Simulation summary

[DFT (r2SCAN)] TaB2 (P6/mmm), Ga migration by the interstitial mechanism: μ(Ga) in the lowest-energy state = 0 Bohr magnetons, relaxation volume in the lowest-energy state = 22.6 Å³, nearest gallium-boron separation in the lowest-energy state = 1.98 Å